With BEEF-vdW, we obtain for the point defect Ag_Co in hexagonal Co3Si (P63/mmc) (1 out of 18) a near-Fermi-level density of states (DOS, window half-width ≈ 0.4 eV) of 1.421 states/eV per atom.